compound	system	functional	remark	wave number (harmonic) [cm⁻¹]	harmonic wavenumber with deuterium substituted for hydrogen [cm⁻¹]
α-cristobalite SiO2(101) with 4.9 single silanols per nm²	band of the rock of CH3 bonded to N (mixed with the antisymmetric deformation of CH3 bonded to N; Si-N stretch of N bonded to two C and Si; the highest in wavenumber of 4 such; one mode per cell) at the reacting site after the step O-SiMe3* + SiH(NMe2)3 → O-SiH(NMe2)2* + SiMe3(NMe2) (earlier: SiMe3(NMe2) binds at O-H and loses NMe2 as HNMe2), 1.6 nm² cell	r²SCAN+rVV10	such values missed their lab check in r2SCAN+rVV10; the product may have lower forms	1329	1259